First-principles data

## tetragonal Zn₄HgS₃Se₂ in I-4m2
PET-MAD-S 1.6 (machine-learned potential) results
single-crystal elastic constant C44: 34.80 GPa
ν (Hill average): 0.320
polycrystalline P-wave velocity: 4.345 km s⁻¹
polycrystalline shear wave velocity: 2.235 km s⁻¹
Debye characteristic temperature from elastic data: 265.9 K

## cubic Li-Ta-Os-Sn compound LiTaOsSn in F-43m
DFT (PBEsol) results
single-crystal elastic constant C44: 116.6 GPa
ν (Hill average): 0.299
polycrystalline P-wave velocity: 4.802 km s⁻¹
polycrystalline shear wave velocity: 2.573 km s⁻¹
Debye characteristic temperature from elastic data: 342.6 K